First-principles data

Formula  Space group  Functional  Remark  Result
Li2LaFe4As4  I4/mmm  r²SCAN  -  largest atomic moment 2.79 μB; magnetisation 0.00 T; size of the spin polarisation at Fermi level 0.00 %; lead of parallel spins over the best other order -103 meV per magnetic atom
intermetallic LaNi2Pt3  P6/mmm  r²SCAN  the magnetic order is undecided  largest atomic moment 0.39 μB; magnetisation 0.00 T; size of the spin polarisation at Fermi level 0.00 %; lead of parallel spins over the best other order -2 meV per magnetic atom
magnesium manganese nitride (Mg3Mn2N4)  Cmcm  r²SCAN  -  largest atomic moment 3.13 μB; magnetisation 0.00 T; lead of parallel spins over the best other order -156 meV per magnetic atom
titanium oxide (Ti5O8)  P1  r²SCAN+U  -  largest atomic moment 0.66 μB; magnetisation 0.00 T; lead of parallel spins over the best other order -17 meV per magnetic atom
vanadium palladium germanide (VPdGe)  Pnma  r²SCAN  -  largest atomic moment 2.10 μB; magnetisation 0.00 T; size of the spin polarisation at Fermi level 0.00 %; lead of parallel spins over the best other order -173.7 meV per magnetic atom
intermetallic Gd3Ni2Pb  Pmmn  r²SCAN  the magnetic order is undecided  largest atomic moment 7.14 μB; magnetisation 0.00 T; size of the spin polarisation at Fermi level 0.00 %; lead of parallel spins over the best other order -1 meV per magnetic atom
cobalt hydride (Co3H)  P63/mmc  r²SCAN  -  largest atomic moment 2.00 μB; magnetisation 1.74 T; size of the spin polarisation at Fermi level 59 %; lead of parallel spins over the best other order 147 meV per magnetic atom
intermetallic Mn2Ag  I4/mmm  r²SCAN  -  largest atomic moment 3.98 μB; magnetisation 0.00 T; size of the spin polarisation at Fermi level 0.00 %; lead of parallel spins over the best other order -269 meV per magnetic atom
Mn4B6PoO12  I-43m  r²SCAN+U  -  largest atomic moment 4.10 μB; magnetisation 0.00 T; lead of parallel spins over the best other order -16.2 meV per magnetic atom
manganese palladium germanide (MnPdGe2)  Cmc21  r²SCAN  the magnetic order is undecided  largest atomic moment 4.01 μB; magnetisation 0.62 T; size of the spin polarisation at Fermi level 12 %; lead of parallel spins over the best other order 0.0 meV per magnetic atom
Co4Fe4MnTi3Si4  Fm-3m  r²SCAN  -  largest atomic moment 2.98 μB; magnetisation 0.45 T; size of the spin polarisation at Fermi level 100 %; lead of parallel spins over the best other order 19 meV per magnetic atom
magnesium iron selenide (Mg2Fe2Se5)  C2/m  r²SCAN+rVV10  -  largest atomic moment 2.81 μB; magnetisation 0.00 T; size of the spin polarisation at Fermi level 0.00 %; lead of parallel spins over the best other order -196 meV per magnetic atom
La2CuFeO6  Pmn21  r²SCAN+U  -  largest atomic moment 3.77 μB; magnetisation 0.00 T
mercury nickel oxide (HgNi2O3)  R-3m  r²SCAN+U  -  largest atomic moment 1.67 μB; magnetisation 0.00 T; lead of parallel spins over the best other order -52 meV per magnetic atom
gallium chromium molybdenum telluride (GaCrMoTe4)  P3  r²SCAN+rVV10  the magnetic order is undecided  largest atomic moment 3.64 μB; magnetisation 0.20 T; size of the spin polarisation at Fermi level 53 %; lead of parallel spins over the best other order 0.0 meV per magnetic atom
ZnCo3S8  P63/mmc  r²SCAN  -  largest atomic moment 1.13 μB; magnetisation 0.18 T; size of the spin polarisation at Fermi level 100 %; lead of parallel spins over the best other order 22 meV per magnetic atom